r2SCAN predicts that MoSi2-type Ti2Pd [I4/mmm] (at 300 K) has a phonon frequency at which cumulative κ$_{lat}$ reaches 50% of the total of 60 1/cm and a phonon frequency at which cumulative κ$_{lat}$ reaches 90% of the total of 222 1/cm.
r2SCAN predicts that ZnPtTeO$_{6}$ [P4$_{2}$nm] (at 600 kelvin) has a phonon frequency at which cumulative κ$_{lat}$ reaches 50% of the total of 80 1/cm and a phonon frequency at which cumulative κ$_{lat}$ reaches 90% of the total of 192 1/cm.